amorphous GaZnO_x (Ga/Zn = 1/1), O atom (bonded to 2 Ga and 2 Zn at 1.92 to 2.35 Å), sample 5, generated by quenching, no defect introduced
functional: r²SCAN
remark: such values missed their lab check; a learned potential made the glass
NQCC C_Q for ¹⁷O: -2.17 MHz
quadrupole asymmetry parameter η: 0.57

gaseous Rh(MeCp)(cod), name: (1,5-cyclooctadiene)(methylcyclopentadienyl)rhodium
functional: binary-encounter-Bethe (BEB) theory on G0W0 levels//ωB97X-D3(BJ)
remark: not checked against measurements
electron-impact total ionization cross section (TICS) at 8 eV: 0.278 Å²
electron-impact total ionization cross section (TICS) at 10 eV: 1.97 Å²
electron-impact total ionization cross section (TICS) at 12 eV: 4.44 Å²
electron-impact total ionization cross section (TICS) at 15 eV: 9.72 Å²
electron-impact total ionization cross section (TICS) at 20 eV: 19.5 Å²
electron-impact total ionization cross section (TICS) at 30 eV: 33.1 Å²

gaseous CoCl2Br, name: bromodichlorocobalt
functional: binary-encounter-Bethe (BEB) theory on G0W0 levels//ωB97X-D3(BJ)
remark: not checked against measurements
electron-impact total ionization cross section (TICS) at 12 eV: 0.178 Å²
electron-impact total ionization cross section (TICS) at 15 eV: 2.00 Å²
electron-impact total ionization cross section (TICS) at 20 eV: 5.20 Å²
electron-impact total ionization cross section (TICS) at 30 eV: 9.36 Å²
electron-impact total ionization cross section (TICS) at 50 eV: 12.8 Å²
electron-impact total ionization cross section (TICS) at 70 eV: 13.5 Å²

iridium monosilicide (Pnma), F at a vacancy trap on the Ir sublattice
functional: PBEsol on rescaled r2SCAN geometries
remark: not checked against measurements
log₁₀(N_vac/N_host) for a trapped F fraction of 0.5 at T = 100 °C: -32.3
log₁₀(N_vac/N_host) for a trapped F fraction of 0.5 at T = 400 °C: -18.0
log₁₀(N_vac/N_host) for a trapped F fraction of 0.5 at T = 800 °C: -11.3

h-boron nitride, B_N-H_i complex, at the measured lattice, charge 0, spin 1/2, about Cs symmetry, nucleus: B with 2 N at 1.43 to 1.44 Å and 1 B at 1.59 Å, 1.59 Å from the atom with the most spin, mean of 2 alike
functional: r2SCAN on HSE06 geometries
¹¹B quadrupolar coupling constant CQ: 4.52 MHz
Voronoi atomic spin population ρ: 0.022 electrons

GaN(10-10) facet whose top Ga atoms each carry one NH2 and whose top N atoms each carry one H, etch step *Ga + *NH2 + HCl(g) + H2O(g) → *Ga-Cl + H2O(g) + NH3(g) (HCl turning NH2 into NH3, with H2O as the proton's relay), in-plane cell area of 0.99 nm²
functional: HSE06-D3(BJ)//r2SCAN+rVV10
remark: the saddle covers only a later part of the step
theoretical Eg of the thin slab at the TS, surface states included: 3.54 eV

monoclinic gallium oxide, Al_Ga-Be_Ga complex, charge 0, spin 1/2, on the Ga site with 4 O at a mean 1.84 Å and the Ga site with 6 O at a mean 2.00 Å, about C1 symmetry, nucleus: O with 1 Be at 1.60 Å and 2 Ga at 1.83 to 1.94 Å, 2.7 Å from the atom with the most spin, the lower in isotropic coupling's size of 2 such
functional: DD-PBE0 on HSE06 geometries
isotropic ¹⁷O HFCC: -2.98 MHz
electron–nuclear dipolar coupling constant T for ¹⁷O (A∥ = A_iso + 2T): -3.76 MHz
oxygen-17 quadrupole coupling constant (QCC): 5.62 MHz
Voronoi atomic spin population ρ: 0.019 electrons

hydroxylated (-111) surface of monoclinic ZrO2 with 4.5 bridging OH groups per nm², C atom (in C11H19O2; bonded to H and 2 C) of reacted 2,2,6,6-tetramethyl-3,5-heptanedione (enol) (split into C11H19O2 (on Zr) and H (on O)), coverage 0.56 × 10¹⁴ cm⁻²
functional: r2SCAN on r2SCAN+rVV10 geometries
remark: other products may be lower
Bader atomic charge q(C) in the electronic ground state: -0.05 e
Bader charge of C with the core hole (hole charge included): -1.26 e
gain in QTAIM electron population of the adsorbate due to the core hole (exaggerates the charge transfer): 0.15

single In adatom at a close-packed step of fcc Co(100)
functional: transition-state theory on RPBE
remark: the same calculation in r2SCAN+rVV10 missed its lab check on barriers; the prefactor is assumed, and may be tenfold off
step-down rate per path via exchange with a step-edge atom at 25 °C: 0.0022 s⁻¹
step-down rate per path via exchange with a step-edge atom at 100 °C: 2.2 s⁻¹
step-down rate per path via exchange with a step-edge atom at 250 °C: 5800 s⁻¹
step-down rate per path via exchange with a step-edge atom at 400 °C: 460000 s⁻¹

bare wurtzite ZnO(10-10) surface, Cl atom (in Cl3Si; bonded to Si; Cl-Si 2.02 Å; one of 2 alike) of the adsorbed product of the step Si2Cl6 → SiCl3* + SiCl3* (SiCl3 = trichlorosilyl), coverage 0.75 × 10¹⁴ cm⁻²
functional: r2SCAN on r2SCAN+rVV10 geometries
remark: the product may have lower forms
Bader atomic charge q(Cl) in the electronic ground state: -0.73 e
Bader charge of Cl with the core hole (hole charge included): 0.02 e
gain in QTAIM electron population of the adsorbate due to the core hole (exaggerates the charge transfer): 0.16
max–min spread in initial-state Cl 2p3/2 chemical shifts among like atoms: 0.06 eV

hexagonal germanium dioxide, Hf_Ge-N_O complex, charge +1, spin 1, about C1 symmetry, nucleus: Ge with 3 O at 1.73 Å and 1 N at 1.90 Å, 1.9 Å from the atom with the most spin
functional: DD-PBE0 on HSE06 geometries
CQ(⁷³Ge): -21.2 MHz
Voronoi atomic spin population ρ: -0.001 electrons

HfZrO4 (Pc), Sc on Hf's site next to Sc on Hf's site, an ordered alloy, in its lowest form at each charge
functional: DD-r2SCAN
remark: the pair may not be bound; not checked against measurements
V_rel (q = -2, EF = VBM): 2.4 Å³
V_rel (q = -2, EF = CBM): -1.9 Å³
biaxial strain coefficient of the formation energy ((001) plane, tensile strain positive) in charge state -2, Fermi energy at the valence-band maximum: -18 meV/%
rate of change of formation energy with axial tensile strain, stress applied along [100] only, charge -2, electron chemical potential at the valence band maximum: 42 meV/%

Ti(NMe2)4 adsorbed on fluorinated rutile TiO2(110), with 5.2 terminal F and 5.2 bridging F per nm², not dissociated, surface concentration 0.87E14 cm-2
functional: r2SCAN+rVV10
remark: not checked against measurements; the gap nearly closes, so it's sensitive to the cell and method; depends on the slab's thickness; the surface is metastable, as it has a lower form; at best metastable, as a reacted form is lower in r2SCAN+rVV10
adsorption energy (negative if bound): -1.75 eV

CHCCHCH2CHC* → CCHCH2CHC* + CH* on Pt(111)
functional: rev-vdW-DF2
remark: not checked against measurements
reaction energy relative to isolated adsorbed species, without coadsorbate interactions: -0.79 eV

2H-MoSe2 (space group P63/mmc) with O replacing 1% of the Se atoms (3.2×10²⁰ cm⁻³), bulk layered material, ordered neutral dopants, lattice constants fixed at pristine r2SCAN+rVV10 values, SOC neglected
functional: r2SCAN on r2SCAN+rVV10 geometries
remark: not checked against measurements
electron–dopant scattering potential (rms matrix element × cell volume) for states 0.76 Å⁻¹ apart and 0.00 eV from the band edge: 20 eV Å³

single interstitial Mn atom in a-HfSiO4, q = 0, average of the lowest-energy sites of the cells
functional: r²SCAN
remark: not checked against measurements; a learned potential made the glass
formation energy in the Mn-rich limit (bulk Mn reference): 0.94 eV
solution energy relative to a free Mn atom: -2.29 eV

amorphous In-Ga-Zn oxide (In:Ga:Zn = 3:1:1), Zn atom (bonded to 4 O; 3.91 Å from the defect) at interstitial H (charge -1; as H on metal; nearest metals In at 1.9 Å, In at 2.2 Å, Ga at 2.8 Å, Zn at 2.9 Å and In at 2.9 Å)
functional: HSE06 on r2SCAN geometries
remark: such values missed their lab check; a learned potential made the glass; usually not the lowest form at this charge
⁶⁷Zn quadrupolar coupling constant C_Q: 29.7 MHz

perovskite (SrHfO3)_8 containing 1 Hf-site In and 1 O-site F, minimum-energy configuration among those sampled, fully optimized, P1 symmetry, a ≤ b ≤ c in pseudocubic notation
functional: LDA
remark: not checked against measurements; includes local shifts around the defects
mean Hf polar displacement ⟨ua⟩: 0.001 Å
mean Hf polar displacement ⟨ub⟩: 0.005 Å
average Hf polar off-centering along c: 0.016 Å
ionic polarization P_ion (nominal charges): 1.4 μC cm⁻²

amorphous As2Se3, one H2 molecule
functional: transition-state theory on PBE0-D3(BJ) on r2SCAN+rVV10 geometries
remark: not checked against measurements; a learned potential made the glass; uncertain by an order of magnitude or more; a real film may be far more permeable; in some cells a lower path may be missing, or the top is approximate, as no saddle converged
5-cell median of log₁₀ permeability at 25 °C in the dilute limit, with permeability in mol·m/(m²·s·Pa): -20.7
5-cell median of log₁₀ permeability at 200 °C in the dilute limit, with permeability in mol·m/(m²·s·Pa): -17.7
5-cell median of log₁₀ permeability at 400 °C in the dilute limit, with permeability in mol·m/(m²·s·Pa): -16.1

B1-phase GaN with Mg occupying 8.33% and Ta occupying 4.17% of cation sites, zero external stress, random alloy modelled by one Ga42Mg4Ta2N48 SQS
functional: r2SCAN+rVV10
N effective coordination number: 5.9
mean bond length around N: 2.111 Å

second intermediate in the aqueous cleavage of the Ti-N bond of Ti(NH2)3-NHTi(NH2)3 (a cluster model of a nitrogen-rich nitride of Ti) by HO2⁻ (keeping its O-O bond), 3 further explicit waters, etchant at 1 mol/L, a path on which the metal first binds the new group; at this point: with the bond whole and a new group other than water on the metal
functional: ωB97M-V/SMD//B3LYP-D4
Wiberg bond index (WBI) for the Ti-N bond to the departing group: 0.47
intrinsic atomic orbital partial charge on the central titanium atom: 1.28 e
intrinsic atomic orbital (IAO) charge of the departing nitrogen: -0.93 e

α-cristobalite SiO2(101) with a single-silanol density of 4.9 nm⁻², band of the bend of CH bonded to two C (the 5th highest in wavenumber of 8 such; one mode per cell) at the reacting site after the step O-H* + SiPh(OMe)3 → O-SiPh(OMe)2* + MeOH, simulation cell of 1.6 nm²
functional: PBEsol
remark: not checked against measurements; another conformer than in r2SCAN+rVV10; the product may have lower forms
infrared intensity per cell for polarization perpendicular to the surface: 0.2 km/mol

zinc-blende gallium arsenide, Cu_Ga-N_As complex, charge-state-specific ground-state geometry
functional: HSE06
remark: the spin is unsure
thermodynamic transition level ε(0/-1) relative to the valence band maximum at a hydrostatic volumetric strain of -1.5%: 0.122 eV
thermodynamic transition level ε(0/-1) relative to the valence band maximum at a hydrostatic volumetric strain of +1.5%: 0.125 eV
charge transition level ε(0/-1) relative to the VBM at -2% biaxial strain in the (001) plane, most favorable defect orientation: 0.001 eV
CTL (0/-1) from the valence band edge at -1% strain, [110] uniaxial loading, most favourable orientation: 0.042 eV
CTL (0/-1) from the valence band edge at +1% strain, [110] uniaxial loading, most favourable orientation: 0.098 eV

4H-silicon carbide (P6_3mc), Ti_Si-V_C complex, charge-state-specific ground-state geometry
functional: DD-r2SCAN
remark: the spin is unsure; not checked against measurements
trap level Et − Ev (1+/0): 1.50 eV
∂(ε(+1/0) − E_VBM)/∂P: -3 meV/GPa
∂(E_CBM − ε(+1/0))/∂P: 6 meV/GPa